Computed values

According to HSE06, the tetragonal CsRbCaCl4 (1 0 0) surface (I4mm, tetragonal) (10.6 Å thick) has a VBM depth below vacuum of 7.0 eV.
At the PBEsol level, the tetragonal Pb4SnSe2Te3 (1 0 0) surface (I4mm, tetragonal) (4.4 Å thick) shows a VBM depth below vacuum of 4.6 eV.
According to HSEsol, the (110) surface of Mg5ZnO6 (P-4m2) (7.9 Å film) has a VBM depth below vacuum of 6.0 eV.
According to HSE06, the (001) surface of MgAl2GeO6 (C2/c) (10.0 Å film) has a VBM depth below vacuum of 8.2 eV.
At the HSE06 level, the (100) surface of ZnIn2GeN4 (I-42m) (7.1 Å film) shows a VBM depth below vacuum of 6.3 eV.
At the PBEsol level, the (100) surface of K2NaNbSe4 (I-42m) (8.0 Å film) (remark: doubtful: the cells may differ in a second way, such as a distortion that only some of them made, so their differences needn't come from the stated change) shows a VBM depth below vacuum of 5.7 eV.
According to HSE06, the monoclinic HgPb2Br4 (0 0 1) surface (C2/m, monoclinic) (7.2 Å thick) has a VBM depth below vacuum of 6.7 eV.
According to TM, the rhombohedral ordered Rb2Se0.5Te0.5 (11-20) surface (R-3m, rhombohedral) (8.7 Å thick) has a VBM depth below vacuum of 3.5 eV.
According to TASK, the orthorhombic ordered AgCl0.5Br0.5 (1 1 0) surface (Fmm2, orthorhombic) (8.1 Å thick) has a VBM depth below vacuum of 6.0 eV.
According to PBEsol, the monoclinic Cs3BP2 (1 1 0) surface (C2/c, monoclinic) (19.8 Å thick) has a VBM depth below vacuum of 2.5 eV.
According to r2SCAN, the rhombohedral In3Al2N2P3 (11-20) surface (R3m, rhombohedral) (3.8 Å thick) has a VBM depth below vacuum of 5.8 eV.
At the r2SCAN level, the monoclinic SrSbS2I (1 1 0) surface (P21/m, monoclinic) (16.8 Å thick) shows a VBM depth below vacuum of 6.1 eV.
According to PBEsol, the hexagonal Ba2AgAuAs2 (11-20) surface (P-6m2, hexagonal) (9.1 Å thick) has a VBM depth below vacuum of 3.5 eV.
According to LDA, the (11-20) surface of ScInAl2N4 (P3m1) (8.3 Å film) has a VBM depth below vacuum of 5.1 eV.
At the PBEsol level, the orthorhombic ordered Hg0.6Zn0.4Se0.2Te0.8 (0 1 0) surface (Imm2, orthorhombic) (8.9 Å thick) shows a VBM depth below vacuum of 4.9 eV.
At the r2SCAN+rVV10+SOC level, an atomically thin sheet of monoclinic Mo3S2SeTe3 (Cm, monoclinic) (1-layer) (remark: doubtful) shows a VBM depth below vacuum of 5.6 eV.